Calculated properties

Task: estimate the r²SCAN result for Sc2S3-type Lu2Se3.
Answer: conduction-band density of states effective mass 0.90 m_e, hole DOS mass 1.22 m_e, smallest vertical gap to the next band up among states near the conduction band edge 0.00 eV, smallest principal value of the conduction-band effective mass tensor 0.34 m_e, m*e along the heaviest axis 0.42 m_e and energy of the lowest opposite-spin conduction state above the conduction band minimum 0.00 eV

Task: estimate the r²SCAN result for Hf2Ti3C4 (hafnium titanium carbide) in C2/m, #12.
Answer: hyperbolic bandwidth 0.00 eV, metric chroma (C*) 2, perceptual lightness L* 72, color coordinate a* 2, yellowness (b*) -1 and minimum plasma energy over polarizations 2.55 eV